First-principles data

Pr2Ta2O7Cl2 (C2/m) / DFT (r2SCAN) / electron density of states mass 6.1 m_e / effective density of conduction states at 300 K 3.8e+20 per cm³ / distance to the next conduction band 0.27 eV / hole mass 2.7 m_e / hole density of states mass 5.1 m_e / effective density of valence states at 300 K 2.9e+20 per cm³
Ag2MgS4Sn (#111) / DFT (r2SCAN) / electron density of states mass 0.22 m_e / effective density of conduction states at 300 K 2.6e+18 per cm³ / distance to the next conduction band 1.92 eV / hole mass 1.2 m_e / hole density of states mass 2.3 m_e / effective density of valence states at 300 K 8.7e+19 per cm³
C10H10Cl3MnN2O (#2) / r²SCAN+rVV10 / electron density of states mass 6.6 m_e / effective density of conduction states at 300 K 4.2e+20 per cm³ / distance to the next conduction band of its spin 0.00 eV / hole density of states mass 14 m_e / effective density of valence states at 300 K 1.3e+21 per cm³ / distance to the next valence band of its spin 0.00 eV
Ba4BiBrTe2 (#139) / r²SCAN+rVV10 / electron density of states mass 0.78 m_e / effective density of conduction states at 300 K 1.7e+19 per cm³ / distance to the next conduction band 0.00 eV / hole mass 0.43 m_e / hole density of states mass 0.70 m_e / effective density of valence states at 300 K 1.5e+19 per cm³
Br3Gd2H2I (#156) / r²SCAN+rVV10 / electron density of states mass 24 m_e / effective density of conduction states at 300 K 2.9e+21 per cm³ / distance to the next conduction band of its spin 0.00 eV / hole mass 2.3 m_e / hole density of states mass 4.7 m_e / effective density of valence states at 300 K 2.6e+20 per cm³
Ca2NaO6Pu (#14) / DFT (r2SCAN) / electron density of states mass 7.4 m_e / effective density of conduction states at 300 K 5.1e+20 per cm³ / distance to the next conduction band of its spin 0.00 eV / distance to the conduction bottom of the other spin 0.15 eV / hole mass 3.8 m_e / hole density of states mass 5.1 m_e
As2K6Pd (#166) / r²SCAN+rVV10 / electron density of states mass 0.26 m_e / effective density of conduction states at 300 K 3.3e+18 per cm³ / distance to the next conduction band 2.24 eV / hole mass 2.9 m_e / hole density of states mass 7.7 m_e / effective density of valence states at 300 K 5.3e+20 per cm³
Br6CsLi2Pu (#146) / r²SCAN+rVV10 / electron density of states mass 11 m_e / effective density of conduction states at 300 K 8.8e+20 per cm³ / distance to the next conduction band of its spin 0.06 eV / distance to the conduction bottom of the other spin 1.68 eV / hole density of states mass 22 m_e / effective density of valence states at 300 K 2.6e+21 per cm³
CuGd4LiO8 (#65) / DFT (r2SCAN) / electron density of states mass 3.7 m_e / effective density of conduction states at 300 K 1.8e+20 per cm³ / distance to the next conduction band of its spin 3.81 eV / hole mass 1.3 m_e / hole density of states mass 3.4 m_e / effective density of valence states at 300 K 1.6e+20 per cm³
Fe2O8Ra3 (#166) / r²SCAN+U / electron density of states mass 6.2 m_e / effective density of conduction states at 300 K 3.9e+20 per cm³ / distance to the next conduction band of its spin 0.30 eV / hole mass 1.7 m_e / hole density of states mass 3.4 m_e / effective density of valence states at 300 K 1.5e+20 per cm³
MgNpO6Y (#163) / DFT (r2SCAN) / electron density of states mass 45 m_e / effective density of conduction states at 300 K 7.5e+21 per cm³ / distance to the next conduction band 0.00 eV / hole mass 3.0 m_e / hole density of states mass 3.3 m_e / effective density of valence states at 300 K 1.5e+20 per cm³
Ga2O5Ti (#15) / DFT (r2SCAN) / electron density of states mass 3.6 m_e / effective density of conduction states at 300 K 1.7e+20 per cm³ / distance to the next conduction band 0.51 eV / hole mass 2.1 m_e / hole density of states mass 5.0 m_e / effective density of valence states at 300 K 2.8e+20 per cm³
LiAuSe (Fddd) / DFT (r2SCAN) / electron density of states mass 0.28 m_e / effective density of conduction states at 300 K 3.7e+18 per cm³ / distance to the next conduction band 0.47 eV / hole mass 0.81 m_e / hole density of states mass 1.3 m_e / effective density of valence states at 300 K 3.8e+19 per cm³
NH4PdCl3 (P-4m2) / DFT (r2SCAN) / electron density of states mass 1.4 m_e / effective density of conduction states at 300 K 4.2e+19 per cm³ / distance to the next conduction band of its spin 1.71 eV / hole mass 0.27 m_e / hole density of states mass 1.7 m_e / effective density of valence states at 300 K 5.4e+19 per cm³
orthorhombic HoMnO3 / r²SCAN+U / electron density of states mass 2.0 m_e / effective density of conduction states at 300 K 7.2e+19 per cm³ / distance to the next conduction band of its spin 0.38 eV / distance to the conduction bottom of the other spin 1.90 eV / hole mass 2.6 m_e / hole density of states mass 2.7 m_e
NaO8S2Sb (#12) / DFT (r2SCAN) / electron density of states mass 3.7 m_e / effective density of conduction states at 300 K 1.8e+20 per cm³ / distance to the next conduction band 0.49 eV / hole mass 2.4 m_e / hole density of states mass 6.0 m_e / effective density of valence states at 300 K 3.7e+20 per cm³
CaMg30O32Zn (#123) / DFT (r2SCAN) / electron density of states mass 0.37 m_e / effective density of conduction states at 300 K 5.6e+18 per cm³ / distance to the next conduction band 2.24 eV / hole mass 2.1 m_e / hole density of states mass 5.4 m_e / effective density of valence states at 300 K 3.1e+20 per cm³
SrPb3Br8 (R-3m) / r²SCAN+rVV10 / electron density of states mass 2.0 m_e / effective density of conduction states at 300 K 6.9e+19 per cm³ / distance to the next conduction band 0.52 eV / hole mass 1.4 m_e / hole density of states mass 3.4 m_e / effective density of valence states at 300 K 1.6e+20 per cm³
Pt4Sb4Ti2Zr (#121) / DFT (r2SCAN) / electron density of states mass 1.0 m_e / effective density of conduction states at 300 K 2.6e+19 per cm³ / distance to the next conduction band 0.19 eV / hole mass 1.1 m_e / hole density of states mass 3.2 m_e / effective density of valence states at 300 K 1.4e+20 per cm³
CaMn4O15Si5 (#2) / r²SCAN+U / electron density of states mass 0.37 m_e / effective density of conduction states at 300 K 5.6e+18 per cm³ / distance to the next conduction band of its spin 1.12 eV / distance to the conduction bottom of the other spin 0.02 eV / hole mass 12 m_e / hole density of states mass 5.8 m_e
ordered Ba0.5Sr1.5Pb (#26) / DFT (r2SCAN) / electron density of states mass 0.16 m_e / effective density of conduction states at 300 K 1.7e+18 per cm³ / distance to the next conduction band 0.30 eV / hole mass 0.45 m_e / hole density of states mass 0.99 m_e / effective density of valence states at 300 K 2.5e+19 per cm³
C18H8F2S2 (P21/c) / r²SCAN+rVV10 / electron density of states mass 4.2 m_e / effective density of conduction states at 300 K 2.2e+20 per cm³ / distance to the next conduction band 0.00 eV / hole mass 5.1 m_e / hole density of states mass 3.9 m_e / effective density of valence states at 300 K 1.9e+20 per cm³
GeMnNi2O6 (#146) / r²SCAN+U / electron density of states mass 3.0 m_e / effective density of conduction states at 300 K 1.3e+20 per cm³ / distance to the next conduction band of its spin 0.66 eV / distance to the conduction bottom of the other spin 1.04 eV / hole mass 3.1 m_e / hole density of states mass 3.9 m_e
perovskite O3RbU / r²SCAN+U / electron density of states mass 4.2 m_e / effective density of conduction states at 300 K 2.2e+20 per cm³ / distance to the next conduction band of its spin 0.00 eV / distance to the next valence band of its spin 0.85 eV